First-principles data

Crystal	Symmetry	Theory	Result
PdZn8	I4/mmm	r2SCAN	states at the Fermi level 0.19 per eV per atom
monoclinic CuCo₂O₄	Cm, #8	r2SCAN+U	electrons per atom (filled shells, Cu 3d) 9.1; band centre from the valence band top (filled shells, Cu 3d) -4.31 eV; electrons per atom (filled shells, Co 3d) 7.1; band centre from the valence band top (filled shells, Co 3d) -2.42 eV; electrons per atom (filled shells, O 2p) 5.0; band centre from the valence band top (filled shells, O 2p) -3.82 eV
monoclinic Ni₇(PO₄)₆	C2/m, #12	r2SCAN+U	electrons per atom (filled shells, Ni 3d) 8.1; band centre from the valence band top (filled shells, Ni 3d) -2.98 eV; electrons per atom (filled shells, P 3p) 1.0; band centre from the valence band top (filled shells, P 3p) -5.43 eV; electrons per atom (filled shells, O 2p) 5.0; band centre from the valence band top (filled shells, O 2p) -3.42 eV
Y3AgAl3Ge2	P-62m	r2SCAN	reflectance (450 nm) 56 %; reflectance (550 nm) 51 %; reflectance (633 nm) 54 %; reflectance (650 nm) 55 %
tetragonal Nb₅Pd₄As₄	I4/m, #87	r2SCAN	electrons per atom (filled shells, Nb 4d) 4.3; band centre from the Fermi level (filled shells, Nb 4d) -2.69 eV; electrons per atom (filled shells, Pd 4d) 9.2; band centre from the Fermi level (filled shells, Pd 4d) -3.56 eV; electrons per atom (filled shells, As 4s) 1.4; band centre from the Fermi level (filled shells, As 4s) -12.78 eV
tetragonal ScMgNb	P4/nmm, #129	r2SCAN	quadrupole coupling size (Mg) 1.58 MHz; highest NQR line (Mg) 0.473 MHz; field gradient Vzz (Nb) 8.89 ×10²¹ V/m²; field gradient's asymmetry (Nb) 0.00; quadrupole coupling size (Nb) 68.8 MHz; highest NQR line (Nb) 11.5 MHz
orthorhombic W₂PdPt₃	Pmm2, #25	r2SCAN	states at the Fermi level 0.54 per eV per atom
tetragonal La₅PtCu₂	I4/mcm, #140	r2SCAN	field gradient Vzz (Cu) 5.41 ×10²¹ V/m²; field gradient's asymmetry (Cu) 0.40; quadrupole coupling size (Cu) 28.8 MHz; highest NQR line (Cu) 14.8 MHz
Ag2ICl4	C2/m	r2SCAN+rVV10	formation energy -0.48 eV/atom
monoclinic Lu₅Tc₂O₁₂	C2/m, #12	r2SCAN	electrons per atom (filled shells, O 2p) 4.9; band centre from the valence band top (filled shells, O 2p) -3.58 eV
orthorhombic CaHfZr₂N₄	Imma, #74	r2SCAN	absorption of a small sphere in water (400 to 700 nm) 36 μm²/μm³; absorption of a small sphere in water (700 to 1350 nm) 7.8 μm²/μm³
tetragonal Rb₃Mn₂Br₇	I4/mmm, #139	r2SCAN+U+rVV10	gap slope with pressure 93.9 meV/GPa; theoretical gap slope with log volume -2.25 eV; theoretical least direct gap slope with log volume -3.45 eV; log moment slope with log volume 0.09; hydrostatic bulk modulus 24.0 GPa
triclinic C₁₄H₁₅NO₄	P-1, #2	r2SCAN+rVV10	mean Bader charge (C) 0.32 e; mean Bader charge (H) 0.11 e; mean Bader charge (O) -1.21 e; mean Bader charge (N) -1.26 e
orthorhombic BiP₂O₆	Cmcm, #63	r2SCAN	nearest neighbours (P–O) 1.49 Å; nearest neighbours (Bi–O) 2.30 Å
Na3La2NpTe6	C2/m	r2SCAN+rVV10	mean Bader basin volume (Na) 10.3 Å³; mean Bader basin volume (La) 23.5 Å³; mean Bader basin volume (Np) 24.0 Å³; mean Bader basin volume (Te) 50.3 Å³
hexagonal La₂Ni₃Ga₆	P-62m, #189	r2SCAN	reflectance (450 nm) 48 %; reflectance (550 nm) 43 %; reflectance (633 nm) 56 %; reflectance (650 nm) 59 %
Fe7Ga	I4/mmm	r2SCAN	interband ε2 (0.5 eV) 85; interband ε2 (0.75 eV) 61; interband ε2 (1 eV) 46; interband ε2 (1.25 eV) 27; interband ε2 (1.5 eV) 20; interband ε2 (2 eV) 15
hexagonal ZrNbB₄	P6/mmm, #191	r2SCAN	quadrupole coupling size (Nb) 19.2 MHz; highest NQR line (Nb) 3.20 MHz; field gradient Vzz (B) 0.05 ×10²¹ V/m²; field gradient's asymmetry (B) 0.00; quadrupole coupling size (B) 0.049 MHz; highest NQR line (B) 0.024 MHz
orthorhombic K₂Fe(SO₄)F₃	Pbcn, #60	r2SCAN+U	electrons per atom (filled shells, O 2p) 4.9; band centre from the valence band top (filled shells, O 2p) -2.64 eV; electrons per atom (filled shells, F 2p) 5.7; band centre from the valence band top (filled shells, F 2p) -2.73 eV
hexagonal Hf₆WBi₂	P-62m, #189	r2SCAN	formation energy -0.10 eV/atom
tetragonal MnFe	P4/nmm, #129	r2SCAN	wavelength (dip in reflectance) 600 nm; reflectance (dip in reflectance) 55 %
monoclinic BiAlSe₂	C2/c, #15	r2SCAN+rVV10	formation energy -0.68 eV/atom
orthorhombic Ba₂LaCu₄O₈	Cmmm, #65	r2SCAN	electrons per atom (filled shells, Ba 5p) 5.9; band centre from the Fermi level (filled shells, Ba 5p) -11.29 eV; electrons per atom (filled shells, La 5d) 1.2; band centre from the Fermi level (filled shells, La 5d) -3.37 eV; electrons per atom (filled shells, La 4f) 0.3; band centre from the Fermi level (filled shells, La 4f) -2.12 eV
monoclinic Na₄CdZnSi₄O₁₂	C2, #5	r2SCAN	mean Bader basin volume (Na) 8.7 Å³; mean Bader basin volume (Cd) 16.4 Å³; mean Bader basin volume (Zn) 10.7 Å³; mean Bader basin volume (Si) 2.9 Å³; mean Bader basin volume (O) 17.6 Å³
monoclinic Zn₅Ga₄Al₂	C2/m, #12	r2SCAN	field gradient Vzz (Al) 0.46 ×10²¹ V/m²; field gradient's asymmetry (Al) 0.95; quadrupole coupling size (Al) 1.62 MHz; highest NQR line (Al) 0.432 MHz
orthorhombic Mg₃CrN₄	Pmn2₁, #31	r2SCAN	electron mass (along a) 2.3 m_e; electron mass (along c) 2.3 m_e; electron mass (along b) 13 m_e
orthorhombic C₈H₁₀Li₄O₁₃	C222₁, #20	r2SCAN+rVV10	bulk over shear modulus 2.24; longitudinal sound speed 5.48 km/s; transverse sound speed 2.90 km/s; mean sound speed 3.24 km/s; Debye temperature 465 K; minimum lattice thermal conductivity 1.5 W/(m K)
tetragonal K₂Au	I4/mcm, #140	r2SCAN	mean Bader basin volume (K) 30.5 Å³; mean Bader basin volume (Au) 55.5 Å³
rhombohedral Mg₂CoWO₆	R3, #146	r2SCAN+U	bulk modulus 155 GPa
triclinic Li₄MnNbW₂O₁₂	P1, #1	r2SCAN+U	energy above hull 35 meV/atom; density 5.98 g/cm³
LaRuPO	P4/nmm	r2SCAN	wavelength (dip in reflectance) 500 nm; reflectance (dip in reflectance) 36 %
rhombohedral K₃Tl₅Br₈	R-3m, #166	r2SCAN+rVV10	electron effective mass 0.51 m_e